Computed values

We ran HSE06-D3(BJ)//r²SCAN+rVV10 on the reaction O-SnBr3* + H2O → O-SnBr2(OH)* + HBr (co-reactant's ligand exchange; following O-H* + SnBr4 → O-SnBr3* + HBr; the grafted Sn is bonded to one O of the surface) on OH-terminated α-cristobalite SiO₂(101) with 4.9 OH nm⁻² as single silanols (A_cell = 1.63 nm²) and found that its theoretical E_gap (thin slab, incl. surface states, before reaction) is 4.89 eV, its E_HOMO − E_vac of the slab before the reaction step is -8.59 eV, its energy of the slab's lowest unoccupied state relative to the vacuum level before reaction is -3.71 eV, its theoretical band gap Eg of the thin slab with surface states at the transition-state geometry is 3.47 eV, its theoretical post-reaction bandgap of the thin slab with surface states included and any volatile product desorbed is 5.32 eV and its highest occupied orbital energy E_HOMO of the reacted slab (vacuum level at zero, any gaseous product desorbed) is -8.77 eV. We ran HSE06-D3(BJ)//r²SCAN+rVV10 on the reaction Si-H* + Zr(NEtMe)4 → Si-NEtMe* + ZrH(NEtMe)3 (ligand's swap with surface hydrogen) on H:Si(100)-2×1 with both atoms of every dimer singly terminated (A_cell = 1.18 nm²) (remark: crowded by its periodic images; its k-points omit Γ, so the gap may be too wide; the saddle covers only part of the step) and found that its theoretical band gap Eg of the thin slab with surface states at the transition-state geometry is 1.98 eV. We ran HSE06-D3(BJ)//r²SCAN+rVV10 on the reaction N-SiHCl2* + N → N-SiCl2* + NH (hydrogen abstraction by a radical; following N-H* + SiHCl3 → N-SiHCl2* + HCl; the grafted Si is bonded to one NH of the surface) on β-Si₃N₄(0001) surface with 6.0 NH₂/nm² and 6.0 NH/nm² (A_cell = 1.50 nm²) and found that its theoretical E_gap (thin slab, incl. surface states, before reaction) is 4.51 eV, its E_HOMO − E_vac of the slab before the reaction step is -5.45 eV, its energy of the slab's lowest unoccupied state relative to the vacuum level before reaction is -0.94 eV, its theoretical band gap Eg of the thin slab with surface states at the transition-state geometry is 2.44 eV, its theoretical post-reaction bandgap of the thin slab with surface states included and any volatile product desorbed is 2.57 eV and its highest occupied orbital energy E_HOMO of the reacted slab (vacuum level at zero, any gaseous product desorbed) is -5.53 eV. When the etch step (*Si)Ge(OH)3 + H2O(g) + H2O(g) → *SiH + Ge(OH)4(g) + H2O(g) (H2O breaking the last Ge-Si back bond, with a second H2O as the proton's relay; once the site has reacted with 2 H2O) on Si0.5Ge0.5(100)-(2×1), with one H on each dimer atom (at the Ge that starts bonded to O at 1.78, O at 1.79, O at 1.80 and Si at 2.39 Å, whose 2.39 Å bond breaks, 1.22 nm² cell) is calculated with HSE06-D3(BJ)//r²SCAN+rVV10 (remark: its k-points omit Γ, so the gap may be too wide; may include the relief of strain in an etched pit; one random arrangement of the alloy), the theoretical HOMO–LUMO gap of the thin slab after the step (including surface states, any gaseous product removed) is 2.20 eV, the highest occupied orbital energy ε_HOMO of the slab relative to E_vac (post-step, any volatile product removed) is -5.28 eV and the vacuum-referenced energy of the slab's lowest unoccupied state after reaction and desorption of any volatile product is -3.08 eV.